Cu1 O1 Pb1 Se1 (space group P4/nmm) by DFT (r2SCAN) => shear modulus 18 GPa, Young's modulus 45 GPa
Mo1 O5 Sr3 (space group P4/mmm) by r2SCAN+rVV10 => density 5.41 g/cm³, cohesive energy 5.73 eV/atom, states at Fermi level 0.093 per eV per atom